beta-lanthanum disulfide, (100) surface plane, 4.0 Å thick film; HSE06; EA: 2.76 eV
In3Al4As5Sb2 (Cm, No. 8), neutral Al_Sb (next to 3 Al and 1 In), 42-atom supercell, referenced to the pure elements; PET-MAD-S 1.6 (machine-learned potential); energy of formation: 2.48 eV
TaFe2Al (P4/mmm, No. 123), neutral Vac_Ta, calculated in a cell of 32 atoms; HSE06; calculated E_gap (HOMO-LUMO): 0.000 eV
Ag3SbTe4 (Pmn2_1, No. 31), Si_Sb, 1 out of 4; HSE06; calculated widest band gap in the vicinity of the Fermi level: 0.853 eV; calculated E_gap (HOMO-LUMO): 0.000 eV
RhZn2Ga (P6_3/mmc, No. 194), (0001) surface plane, 11.9 Å thick film; TM; N(E) within ~0.2 eV of EF: 0.488 states/eV per atom
hexagonal yttrium oxide (P-3m1, No. 164), Ti_Y, 1 out of 18; PBEsol; substitutional energy: 2.78 eV
W3Mo2Si10 (I4/mmm), As substituting for Si (site 3 of 5), 5% As; optB88-vdW; N(E) within ~0.4 eV of EF: 0.163 states/eV per atom
magnesium indium telluride (MgIn2Te4) (Ama2, No. 40); r2SCAN; effective mass of electrons: 0.15 m0
ordered InAs0.5Sb0.5 (I-42d, No. 122), S_As, 1 out of 8; optB88-vdW; substitutional energy: -0.48 eV
La3IrPd2Sn3 (P-62m, No. 189), (10-10) surface plane, 13.1 Å thick film; BEEF-vdW (remark: doubtful: it includes the strain energy of another functional's geometry); surface energy γ: 1.03 J/m^2
Sc2NO (C2/c, No. 15), (001) surface plane, 6.7 Å thick film; HISS (remark: doubtful: it includes the strain energy of another functional's geometry); surface energy γ: 1.40 J/m^2
LiSc2RuO6 (P21/c), Ti substituting for Sc, 1 in 8; HSE06 (remark: not the ground state); substitutional energy: 0.58 eV
RuInI6 (C2), sheet, 2 layers; rev-vdW-DF2; workfunction: 5.74 eV
BaAgBi (P6_3/mmc, No. 194), (11-20) surface plane, 7.4 Å thick film; PBEsol; surface energy γ: 0.71 J/m^2
La2PtAs2 (P6_3/mmc, No. 194); PET-OMat-S (machine-learned potential); lowest zone-centre optic mode frequency (negative when imaginary): 19.06 cm⁻¹
In3Se2S2 (Imma, No. 74); r2SCAN; formation energy per atom: -0.65 eV per atom
ordered GeS0.5Te0.5 (P2_1/m, No. 11); HSE06; calculated min. direct gap: 1.159 eV
Mg4ScTi3Rh4Pt4 (P-42m); HSE06; calculated E_gap: 0.00 eV
Pb4Sn2S3Se3 (Cm, No. 8); PBEsol; bulk elastic modulus: 49 GPa
SrMgPdZn (R3m, No. 160), Ca_Sr, 1 out of 13; MS0 (remark: doubtful: it includes the strain energy of another functional's geometry); substitutional energy: 0.06 eV
CaCu6Si2 (P4/mmm); r2SCAN; lattice constant a: 4.041 angstrom; c lattice constant: 7.734 angstrom
La4SnPTe2 (P2/m, No. 10), neutral P_Te (site 2 of 2), calculated in a cell of 32 atoms; r2SCAN+SOC; N(E) within ~0.4 eV of EF: 0.320 states/eV per atom
Bi3InSb2Te9, 2D sheet; HSE06; calculated widest band gap in the vicinity of the Fermi level: 1.007 eV; calculated E_gap (HOMO-LUMO): 1.007 eV
ordered Ga0.125Al0.875N (Fmm2, No. 42), neutral Ga_Al (site 3 of 4), calculated in a cell of 64 atoms; DSH; calculated widest band gap in the vicinity of the Fermi level: 5.040 eV; calculated E_gap (HOMO-LUMO): 5.040 eV
MgScAu2Si2 (P-6m2), (11-20) surface, 6.3 Å film; r2SCAN; workfunction: 4.28 eV
Ta2MoSi2C5 (P3m1, No. 156); AM05; N(E) within ~0.4 eV of EF: 0.427 states/eV per atom
Si5Ge2Sn3 (Imm2), neutral Ge vacancy (next to 4 Sn), 30-atom cell; OFR2; calculated E_gap (HOMO-LUMO): 0.000 eV
HfNbPd (P4/nmm, No. 129), (100) surface plane, 5.1 Å thick film; MACE-MPA-0 (machine-learned potential); surface energy γ: 2.06 J/m^2
Ca3Mg2In2 (Immm, No. 71); PBEsol; θD^el: 278.5 K
Mg2La3Ag (P4/mmm, No. 123), (101) surface plane, 11.0 Å thick film; SG4; surface energy γ: 1.00 J/m^2
Hg2SiS4 (I-42m), (101) surface, 5.0 Å film; r2SCAN; surface energy γ: 0.12 J/m^2
La2MnIr3Si4 (C222, No. 21), Al_Si (site 3 of 3), 1 out of 12; r2SCAN (remark: doubtful: it includes the strain energy of another functional's geometry); substitutional energy: 0.68 eV